DFT (PBEsol) predicts that the Sn_Al defect (next to 4 As) in GaAl₃P₂As₂ in P4̄m2 (substitution level 1/12) has a substitution energy E_sub of 1.6 eV.
DFT (PBEsol) gives Ba₄MgCuGe₄O₁₄ in P4̄ (remark: doubtful) a hole effective mass (harmonic mean over directions) of 3.528 mₑ.
vdW-DF3-opt2 predicts that the Zr_Cu[0] defect in Zr₂CuTe₄ in Fd3̄m (28 atoms per supercell, pure elements as reference) (remark: doubtful: it includes the strain energy of another functional's geometry) has a formation energy of 0.9 eV.
r2SCAN+SOC predicts that LaPd₂SbP in P4/nmm has a volume per atom of 21 Å3/atom.
r2SCAN meta-GGA gives a (112̄0) slab of CaHgBr₂ in R3̄m (4.1 Å thin film) a calculated energy band gap of 3.5 eV.
DFT-LDA predicts that the (100) surface of Zr2N2O in I4/mmm (6.0 Å film) has a calculated E_g (direct) of 2.446 eV.
DFT-LDA predicts that the Va_Ca[0] defect in CaMoSiO₅ in C2/c (simulation box of 32 atoms) (remark: doubtful: the moment doesn't fit the electron count, so bands are partly filled on this k-mesh) has a cell spin magnetic moment of 3.87 Bohr magnetons and a largest on-site spin moment of 0.949 Bohr magnetons.
r2SCAN meta-GGA predicts that MgSnFeF6 in C2 has a volume per atom of 14 Å3/atom.